DFT results

- carbon ditelluride [Ibam], initialized in the C2/c phase: rVV10 ΔE relative to Ibam 3.290 meV/atom